{"formula": "amorphous HfO2/monolayer WS2 stack", "case": "Hf atom (bonded to 8 O at 2.06 to 2.30 Å; 5.7 Å into the amorphous HfO2 from the interface) in a stack", "xc": "HSE06 ΔSCF on HSE06+D3(BJ) geometries", "remark": "atoms' shifts narrowly missed their lab check; one small model of the interface; the frozen core made Hf's shifts 21% too large in test molecules", "Hf 4f core-level shift with respect to the mean binding energy in the a-HfO2 interior [eV]": 0.03}
{"formula": "HfZrO4", "sg": "Pc", "case": "C on O's site next to F on O's site, polar orthorhombic phase, Hf and Zr in alternate (001) planes, charge -3, on the O site with 2 Hf at 2.12 to 2.24 Å and 2 Zr at 2.15 to 2.26 Å and the O site with 2 Hf at 2.04 to 2.13 Å and 1 Zr at 2.17 Å, atom: Hf with 5 O at 2.08 to 2.28 Å, 1 C at 2.11 Å and 1 F at 2.43 Å, 2.1 Å from the defect", "xc": "HSE06 ΔSCF on r²SCAN geometries", "remark": "such values missed their lab check, which had only other elements; the frozen core may make Hf's shifts 10 to 20% too large", "Hf 4f core-level binding energy shift from the defect-free crystal [eV]": -1.22}
{"formula": "monoclinic HfO2", "case": "interstitial titanium (Ti_i), charge +4, atom: Hf with 7 O at 1.96 to 2.38 Å and 1 Ti at 2.62 Å, 2.6 Å from the defect", "xc": "PBEsol ΔSCF on r²SCAN geometries", "remark": "such values missed their lab check, which had only other elements; the frozen core may make Hf's shifts 10 to 20% too large", "Hf 4f core-level binding energy shift from the defect-free crystal [eV]": 0.90}
{"formula": "hafnon (HfSiO4)", "case": "vacancy–vacancy complex (V_O–V_O), charge 0, atom: Hf with 6 O at 2.10 to 2.30 Å, 2.2 Å from the defect", "xc": "HSE06 ΔSCF on r²SCAN geometries", "remark": "such values missed their lab check, which had only other elements; the frozen core may make Hf's shifts 10 to 20% too large", "Hf 4f core-level binding energy shift from the defect-free crystal [eV]": -1.18}
{"formula": "HfO2/GaAs(110) stack", "case": "Hf atom (bonded to 6 O at 1.95 to 2.58 Å; 5.7 Å into the amorphous HfO2 from the interface) in a stack", "xc": "r²SCAN ΔSCF on HSE06 geometries", "remark": "atoms' shifts narrowly missed their lab check; one small model of the interface; a final state kept from drawing electrons into an empty level; the frozen core made Hf's shifts 21% too large in test molecules", "Hf 4f core-level shift with respect to the mean binding energy in the a-HfO2 interior [eV]": -0.05}
{"formula": "ZnGaInO4", "sg": "P2/m", "case": "hafnium–oxygen complex (Hf_In–O_i), Ga and Zn ordered in rows, charge -1, on the O site with 1 Zn at 1.98 Å and 3 In at 2.15 to 2.17 Å and the In site with 6 O at 2.15 to 2.21 Å, atom: Hf with 7 O at 2.04 to 2.26 Å, part of the defect", "xc": "PBEsol ΔSCF on r²SCAN geometries", "remark": "such values missed their lab check, which had only other elements; the frozen core may make Hf's shifts 10 to 20% too large", "Hf 4f core-level binding energy shift relative to substitutional Hf on the Ga site in charge state +1 [eV]": -0.69}
{"formula": "amorphous Hf0.5Zr0.5O2 film on amorphous SiO2", "case": "Hf atom (bonded to 5 O at 1.98 to 2.14 Å; 0.9 Å into the amorphous Hf0.5Zr0.5O2 from the interface) in a stack", "xc": "r²SCAN ΔSCF on HSE06 geometries", "remark": "atoms' shifts narrowly missed their lab check; one small model of the interface; the frozen core made Hf's shifts 21% too large in test molecules", "Hf 4f core-level shift with respect to the mean binding energy in the a-Hf0.5Zr0.5O2 interior [eV]": 0.17}
{"formula": "amorphous HfO2 film on amorphous Al2O3", "case": "Hf atom (bonded to 6 O at 1.99 to 2.63 Å; 2.1 Å from the defect's centre; 2.8 Å into the amorphous HfO2 from the interface) at an O vacancy (charge 0; 1.7 Å into the amorphous HfO2 from the interface) in a stack", "xc": "HSE06 ΔSCF", "remark": "atoms' shifts narrowly missed their lab check; one small model of the interface; the frozen core made Hf's shifts 21% too large in test molecules", "E_B(Hf 4f, with defect) − E_B(Hf 4f, same atom without defect) [eV]": -0.37}
{"formula": "(010)-oriented monoclinic HfO2 between two (001)-oriented TiN electrodes with O added at an areal density of 7.5 nm⁻²", "case": "Hf atom (bonded to 7 O at 2.04 to 2.38 Å; 2.1 Å from the defect's centre; 3.2 Å into the monoclinic HfO2(010) from the electrode's outer plane) at an O vacancy (2.1 Å into the monoclinic HfO2(010) from the electrode's outer plane) in a stack", "xc": "LAK ΔSCF on r²SCAN geometries", "remark": "atoms' shifts narrowly missed their lab check; one small model of the interface; includes a wider rearrangement of the stack; the shift's zero is unsure by a few tenths of an eV; the frozen core made Hf's shifts 21% too large in test molecules", "Hf 4f binding energy shift referenced to the average in defect-free monoclinic HfO2(010) at 3–5.5 Å from the metal [eV]": 0.38}
{"formula": "amorphous HfO2 on monolayer MoS2", "case": "Hf atom (bonded to 7 O at 2.01 to 2.28 Å and 1 H at 2.27 Å; bonded to the added H; 5.7 Å into the amorphous HfO2 from the interface) at interstitial H (charge +1; 3.7 Å into the amorphous HfO2 from the interface) in a stack", "xc": "r²SCAN ΔSCF on HSE06+D3(BJ) geometries", "remark": "atoms' shifts narrowly missed their lab check; one small model of the interface; the frozen core made Hf's shifts 21% too large in test molecules", "E_B(Hf 4f, with defect) − E_B(Hf 4f, same atom without defect) [eV]": 0.45}
{"formula": "amorphous HfO2 film on amorphous InGaZn4O7", "case": "Hf atom (bonded to 5 O at 1.96 to 2.24 Å; 2.1 Å from the defect's centre; 0.6 Å into the amorphous HfO2 from the interface) at an O vacancy with added NH (charge +4; 0.4 Å into the amorphous InGaZn4O7 from the interface) in a stack", "xc": "r²SCAN ΔSCF on HSE06 geometries", "remark": "atoms' shifts narrowly missed their lab check; one small model of the interface; includes a wider rearrangement of the stack; atoms move off their sites; the passivant doesn't stay bonded at the defect; the frozen core made Hf's shifts 21% too large in test molecules", "ΔBE(Hf 4f) vs. the interior mean of defect-free amorphous HfO2 [eV]": 0.40}
{"formula": "alpha-quartz SiO2", "sg": "P3221", "case": "hafnium–vacancy complex (Hf_Si–V_O), charge 0, atom: Hf with 3 O at 1.90 to 1.92 Å, part of the defect", "xc": "PBEsol ΔSCF on r²SCAN geometries", "remark": "such values missed their lab check, which had only other elements; the frozen core may make Hf's shifts 10 to 20% too large", "Hf 4f core-level binding energy shift relative to substitutional Hf on the Si site in charge state 0 [eV]": 0.09}